{"formula": "Zn-doped antipolar orthorhombic Pbca Hf0.5Zr0.5O2 with 9.38% Zn on the cation sites and 4.69% charge-compensating O vacancies on the O sites", "case": "stress-free, one quasi-random Zr15Hf14Zn3O61 cell", "xc": "r2SCAN+rVV10", "cell volume per cation [Å3]": 33.27}
{"formula": "In-doped layered hexagonal GaN (33.3% of cation sites, layers held flat)", "case": "clamped to the wurtzite phase's (0001) plane at 0% biaxial strain, one quasi-random Ga32In16N48 cell", "xc": "r2SCAN+rVV10", "cell volume per cation [Å3]": 24.77, "lattice parameter ratio c/a": 1.599, "average in-plane normal stress, (σ_1 + σ_2)/2, tension positive [GPa]": -15.8}
{"formula": "polar orthorhombic (Pca21) ZrO2 with Ti on 6.25% of the cation sites", "case": "(111) film at -2% biaxial strain, one quasi-random Zr30Ti2O64 cell, lowest unconstrained path found for polarization reversal in 32 formula units", "xc": "r2SCAN+rVV10", "volume per cation site (TS) [Å3]": 33.41, "theoretical electronic band gap (at the transition state) [eV]": 3.62}
{"formula": "tetragonal (P42/nmc) ZrO2 with Ce on 12.5% of the cation sites, with the dopants filling adjacent cation planes in turn, normal to the polar phase's b axis", "case": "stress-free, Zr28Ce4O64 cell", "xc": "r2SCAN+rVV10", "cell volume per cation [Å3]": 34.42}
{"formula": "monoclinic P21/c ZrO2 doped with 6.25% Ge on the cation sites", "case": "clamped to the polar phase's (111) plane at +2% biaxial strain, in its own lowest orientation, one quasi-random Zr30Ge2O64 cell", "xc": "r2SCAN+rVV10", "cell volume per cation [Å3]": 33.85, "average in-plane normal stress, (σ_1 + σ_2)/2, tension positive [GPa]": -1.3}
{"formula": "rock salt AlN with Mg on 4.17% of the cation sites and V on 2.08% of the cation sites", "case": "stress-free, one quasi-random Al45Mg2VN48 cell", "xc": "r2SCAN+rVV10", "cell volume per cation [Å3]": 16.59}
{"formula": "layered hexagonal (held flat) GaN with La on 8.33% of the cation sites", "case": "clamped to the wurtzite phase's (0001) plane at -2% biaxial strain, one quasi-random Ga44La4N48 cell", "xc": "r2SCAN+rVV10", "cell volume per cation [Å3]": 25.58, "lattice parameter ratio c/a": 1.832, "average in-plane normal stress, (σ_1 + σ_2)/2, tension positive [GPa]": -10.5}
{"formula": "wurtzite Al0.75Sc0.25N doped with Be on 18.8% of cation sites and charge-compensated by vacancies on 6.25% of the N sites", "case": "stress-free, one quasi-random Al27Sc12Be9N45 cell, lowest unconstrained path found for polarization reversal in 48 formula units", "xc": "r2SCAN+rVV10", "volume per cation site (TS) [Å3]": 22.04, "lattice parameter ratio c/a of the transition-state structure": 1.526, "theoretical electronic band gap (at the transition state) [eV]": 2.25}
{"formula": "lanthanum-doped wurtzite AlN (4.17% of cation sites)", "case": "stress-free, one quasi-random Al46La2N48 cell, uniform polarization reversal through the layered hexagonal structure", "xc": "r2SCAN+rVV10", "volume per cation site (TS) [Å3]": 20.34, "lattice parameter ratio c/a of the transition-state structure": 1.277, "theoretical electronic band gap (at the transition state) [eV]": 3.38}
{"formula": "tetragonal (P42/nmc) HfO2:La with La at a cation-site fraction of 6.25% and compensating V_O at an O-site fraction of 1.56%", "case": "clamped to the polar phase's (001) plane at -2% biaxial strain, in its own lowest orientation, one quasi-random Hf30La2O63 cell", "xc": "r2SCAN+rVV10", "remark": "the tetragonal cell is distorted, and is tetragonal only on average", "cell volume per cation [Å3]": 33.32, "average in-plane normal stress, (σ_1 + σ_2)/2, tension positive [GPa]": -5.7}
{"formula": "yttrium-doped wurtzite Al0.75Sc0.25N (8.33% of cation sites)", "case": "(0001) film at 0% biaxial strain, one quasi-random Al32Sc12Y4N48 cell, lowest unconstrained path found for polarization reversal in 48 formula units", "xc": "r2SCAN+rVV10", "volume per cation site (TS) [Å3]": 23.81, "lattice parameter ratio c/a of the transition-state structure": 1.553, "theoretical electronic band gap (at the transition state) [eV]": 3.49}
{"formula": "wurtzite-type GaN containing Zr at 18.8% of cation sites and charge-balancing cation vacancies at 6.25% of cation sites", "case": "stress-free, one quasi-random Ga36Zr9N48 cell, lowest unconstrained path found for polarization reversal in 48 formula units", "xc": "r2SCAN+rVV10", "volume per cation site (TS) [Å3]": 24.56, "lattice parameter ratio c/a of the transition-state structure": 1.608, "theoretical electronic band gap (at the transition state) [eV]": 1.97}
{"formula": "HfO2, antipolar o-phase (Pbca), Y on 6.25% of cation sites, 1.56% of O sites vacant for charge compensation and another 3.12% of O sites vacant without compensation", "case": "stress-free, one quasi-random Hf30Y2O61 cell", "xc": "r2SCAN+rVV10", "cell volume per cation [Å3]": 33.17}
{"formula": "Mg-doped layered hexagonal ZnO (4.17% of cation sites, layers held flat)", "case": "stress-free, one quasi-random Zn46Mg2O48 cell", "xc": "r2SCAN+rVV10", "cell volume per cation [Å3]": 22.39, "lattice parameter ratio c/a": 1.297}
{"formula": "Ca/Si co-substituted wurtzite GaN with cation-site fractions of 16.7% Ca and 16.7% Si", "case": "stress-free, one quasi-random Ga32Ca8Si8N48 cell, lowest unconstrained path found for polarization reversal in 48 formula units", "xc": "r2SCAN+rVV10", "volume per cation site (TS) [Å3]": 23.91, "lattice parameter ratio c/a of the transition-state structure": 1.609, "theoretical electronic band gap (at the transition state) [eV]": 1.73}
{"formula": "ZrO2:Lu (Pca2₁, 6.25% cation-site substitution, 1.56% of O sites vacant for charge balance)", "case": "stress-free, one quasi-random Zr30Lu2O63 cell, lowest unconstrained path found for polarization reversal in 32 formula units", "xc": "r2SCAN+rVV10", "volume per cation site (TS) [Å3]": 34.08, "theoretical electronic band gap (at the transition state) [eV]": 4.19}
{"formula": "Al,Y-codoped polar orthorhombic (Pca2_1) Hf0.5Zr0.5O2 with Al on 3.12% and Y on 3.12% of the cation sites and compensating vacancies on 1.56% of the O sites", "case": "stress-free, one quasi-random Hf15Zr15AlYO63 cell, uniform polarization reversal through the tetragonal structure", "xc": "r2SCAN+rVV10", "volume per cation site (TS) [Å3]": 33.68, "theoretical electronic band gap (at the transition state) [eV]": 4.38}
{"formula": "HfO2:Sr (Pca2₁, 6.25% cation-site substitution, 3.12% of O sites vacant for charge balance)", "case": "stress-free, one quasi-random Hf30Sr2O62 cell, uniform polarization reversal with oxygen crossing the cation planes, through Pbcm", "xc": "r2SCAN+rVV10", "volume per cation site (TS) [Å3]": 33.09, "theoretical electronic band gap (at the transition state) [eV]": 3.96}
{"formula": "ZrO2:Ba (Pca2₁, 3.12% cation-site substitution, 1.56% of O sites vacant for charge balance)", "case": "clamped to the polar phase's (111) plane at +3% biaxial strain, in its own lowest orientation, one quasi-random Zr31BaO63 cell", "xc": "r2SCAN+rVV10", "cell volume per cation [Å3]": 35.37, "average in-plane normal stress, (σ_1 + σ_2)/2, tension positive [GPa]": 7.6}
{"formula": "tetragonal (P42/nmc) HfO2 with Si on 6.25% of the cation sites", "case": "clamped to the polar phase's (111) plane at +3% biaxial strain, in its own lowest orientation, one quasi-random Hf30Si2O64 cell", "xc": "r2SCAN+rVV10", "remark": "the tetragonal cell is distorted, and is tetragonal only on average", "cell volume per cation [Å3]": 33.65, "average in-plane normal stress, (σ_1 + σ_2)/2, tension positive [GPa]": 4.1}
{"formula": "Hf0.5Zr0.5O2:Y (Pca2₁, 6.25% cation-site substitution, 1.56% of O sites vacant for charge balance)", "case": "(001) film at +3% biaxial strain, one quasi-random Hf15Zr15Y2O63 cell, lowest unconstrained path found for polarization reversal in 32 formula units", "xc": "r2SCAN+rVV10", "volume per cation site (TS) [Å3]": 35.46, "theoretical electronic band gap (at the transition state) [eV]": 3.85}
{"formula": "monoclinic (P21/c) Hf0.5Zr0.5O2 with Sc on 6.25% of the cation sites and compensating vacancies on 1.56% of the O sites", "case": "clamped to the polar phase's (111) plane at -1% biaxial strain, in its own lowest orientation, one quasi-random Hf15Zr15Sc2O63 cell", "xc": "r2SCAN+rVV10", "remark": "the monoclinic phase is strongly distorted", "cell volume per cation [Å3]": 34.75, "average in-plane normal stress, (σ_1 + σ_2)/2, tension positive [GPa]": 0.4}
{"formula": "lutetium-doped wurtzite AlN (8.33% of cation sites)", "case": "(0001) film at 0% biaxial strain, one quasi-random Al44Lu4N48 cell, lowest unconstrained path found for polarization reversal in 48 formula units", "xc": "r2SCAN+rVV10", "volume per cation site (TS) [Å3]": 21.85, "lattice parameter ratio c/a of the transition-state structure": 1.605, "theoretical electronic band gap (at the transition state) [eV]": 4.01}
{"formula": "polar orthorhombic (Pca21) ZrO2 with C on 3.12% of the cation sites", "case": "stress-free, one quasi-random Zr31CO64 cell, uniform polarization reversal with the polar and spacer layers swapping roles", "xc": "r2SCAN+rVV10", "volume per cation site (TS) [Å3]": 34.37, "theoretical electronic band gap (at the transition state) [eV]": 4.38}